Ti2Ta2GeSi (P4mm), at the lattice parameters of Zr2Ti2GeSi / MACE-MPA-0 (machine-learned potential) (remark: without LO-TO splitting) / highest zone-center phonon 295 cm⁻¹
Nb3Ga2 intermetallic (P4/mbm) / SOGGA / density of states within about 0.2 eV of the Fermi level 0.410 states/eV per atom
Al2Mn2SiGe (Imma) / DFT-HSE06 / theoretical band gap 0.00 eV
Nb8Ni3Ru intermetallic (C2/m) / SG4 / volume 15.4 Å³ per atom
indium gallium sulfide InGaS2 (P3m1) / PET-OMat-S+D3(BJ) (machine-learned potential) / volume 23.8 Å³ per atom
tetragonal PbTiO3 (P4mm), +1.5% shear strain between [001] and [100] / DFT-PBEsol / energy relative to the unstrained cell 0.488 meV/atom / shear stress 0.822 GPa
hafnium titanium niobium nitride HfTiNbN3 (I4mm), at a pressure of 1.5 GPa / LAK / theoretical band gap 0.00 eV
V5Pd intermetallic (Cmmm), ε = -2.25% along [001], all other strain components zero / WC / density of states within about 0.2 eV of the Fermi level 0.872 states/eV per atom
Rb2H2SSe (Pm) / rSCAN (remark: doubtful: it includes the strain energy of another functional's geometry) / formation energy -0.85 eV per atom
Ba2Ga3Si3In2 (C2) / r2SCAN-L (remark: doubtful: it includes the strain energy of another functional's geometry) / energy of mixing from BaGa3In and BaSi3In in the I4mm structure 15.84 meV/atom
CaInGeH (P3m1) / DFT-HSE06 / theoretical smallest direct gap 1.577 eV / hole mass (harmonic mean over directions) 0.573 m_e
Ti2MoAu (Ama2) / BEEF-vdW / formation energy -0.19 eV per atom